Simulation summary

crystal, space group, system, method, ¹⁴N HFC principal value A_ii (lowest in magnitude) [MHz], ¹⁴N HFC principal value A_ii (second largest in magnitude) [MHz], principal ¹⁴N hyperfine coupling constant of largest magnitude [MHz], core-polarization correction to the ¹⁴N Fermi-contact hyperfine coupling [MHz]
wurtzite GaN, P63mc, "Pt on Ga's site, charge +2, spin 1/2, about Cs symmetry, nucleus: N with 1 Pt at 1.96 Å and 3 Ga at 2.01 to 2.03 Å, 1.96 Å from the atom with the most spin", hybrid DFT (HSE06), -0.86, -2.27, 9.28, -3.12
h-BN, -, "boron-silicon pair (B_N–Si_B), at the measured lattice, charge 0, spin 1/2, about Cs symmetry, nucleus: N with 3 B at 1.45 to 1.46 Å, 3.18 Å from the atom with the most spin", hybrid DFT (HSE06), 1.94, 2.02, 4.83, -0.82
AlN, -, "osmium-for-aluminum substitution, charge -1, spin 1, about C3v symmetry, nucleus: N with 3 Al at 1.82 to 1.85 Å and 1 Os at 2.12 Å, 2.12 Å from the atom with the most spin, mean of 3 alike", hybrid DFT (HSE06), -0.68, 2.63, 4.49, -2.03
alpha-Al2O3, R-3c, "Ge on Al's site next to N on O's site, charge +1, spin 1/2, about C1 symmetry, nucleus: N with 1 Ge at 1.85 Å and 3 Al at 1.92 to 2.10 Å, part of the defect and with the most spin", hybrid DFT (HSE06), -15.7, -16.4, 100, -38.3
β-N₄Si₃, -, "palladium-for-silicon substitution, charge -2, spin 1, about Cs symmetry, nucleus: N with 2 Si at 1.62 to 1.64 Å and 1 Pd at 2.03 Å, 2.03 Å from the atom with the most spin, mean of 2 alike", hybrid DFT (HSE06), 1.81, 3.93, 7.68, -2.23